Calculated properties

Experiment gives Mg3P2 (Ia-3) a formation enthalpy of -464.6 kJ/mol, or -0.9631 eV/atom (298 K, relative to white phosphorus). At the r2SCAN meta-GGA level, Mg3P2 (Pn-3m) shows a formation enthalpy of -0.6 eV atom⁻¹. According to r2SCAN meta-GGA, NdHf₃F₁₅ (R3m, rhombohedral) has a formation enthalpy of -4.2 eV atom⁻¹. At the HSE06 hybrid DFT level, Ge₂AsP (R3m, rhombohedral) shows a formation enthalpy of 0.0 eV atom⁻¹. According to r²SCAN+U, MgCo₂(AsO₄)₂ (C2/m, monoclinic) has a formation enthalpy of -1.7 eV atom⁻¹. According to r2SCAN meta-GGA, Zn₆Ge₅SiAs₁₂ (I-4, tetragonal) has a formation enthalpy of -0.2 eV atom⁻¹. According to HSE06 hybrid DFT, Sc2SnTe4 (Pnma) has a formation enthalpy of -1.1 eV atom⁻¹. At the r2SCAN meta-GGA level, Sr₂Ca₃Si₅ (Cmcm, orthorhombic) shows a formation enthalpy of -0.6 eV atom⁻¹. According to r2SCAN meta-GGA, TiW₅Re₂ (R-3m, rhombohedral) has a formation enthalpy of -0.2 eV atom⁻¹. According to r²SCAN+U+rVV10, NiO2 (Pbcn) has a formation enthalpy of -0.6 eV atom⁻¹. According to r²SCAN+rVV10, Y₅Si₃ (P6₃/mcm, hexagonal) has a formation enthalpy of -0.8 eV atom⁻¹. At the r²SCAN+rVV10 level, Na3Nb3MoTe8 (P63/mmc) shows a formation enthalpy of -0.7 eV atom⁻¹. At the r²SCAN+rVV10 level, Y₃GeSe₂ (Immm, orthorhombic) shows a formation enthalpy of -1.8 eV atom⁻¹. According to r²SCAN+U, CsNb₂W₆O₂₄(NO₂) (R3, rhombohedral) has a formation enthalpy of -2.2 eV atom⁻¹. At the r²SCAN+rVV10 level, Mg₂SnSe₄ (Cmmm, orthorhombic) shows a formation enthalpy of -1.0 eV atom⁻¹. According to r2SCAN meta-GGA, Li3Cu3As2S8 (P-4) has a formation enthalpy of -0.6 eV atom⁻¹. According to GGA-PBEsol, CaAu₂Ga₈ (I4/mmm, tetragonal) has a formation enthalpy of -0.3 eV atom⁻¹. At the r2SCAN meta-GGA level, Tl₄BaS₇ (Pmn2₁, orthorhombic) shows a formation enthalpy of -0.6 eV atom⁻¹. According to r²SCAN+D4, Pt₂Ag₅H₄ (P4/mmm, tetragonal) has a formation enthalpy of 0.0 eV atom⁻¹. At the r2SCAN meta-GGA level, LaLu₃Pd₂ (P4/mmm, tetragonal) shows a formation enthalpy of -0.6 eV atom⁻¹. According to r2SCAN meta-GGA, BaPbFeMoO₆ (R3m, rhombohedral) has a formation enthalpy of -2.1 eV atom⁻¹. According to r2SCAN meta-GGA, Mg₅ZrTa₂N₈ (C2/m, monoclinic) has a formation enthalpy of -1.4 eV atom⁻¹. At the r²SCAN+U level, NdCr₁₉O₄₈ (R3, rhombohedral) shows a formation enthalpy of -1.9 eV atom⁻¹. At the r²SCAN+rVV10 level, BaPtP₂O₇ (C2/c, monoclinic) shows a formation enthalpy of -2.3 eV atom⁻¹. According to r2SCAN meta-GGA, Y₅C₃ (R-3m, rhombohedral) has a formation enthalpy of -0.4 eV atom⁻¹.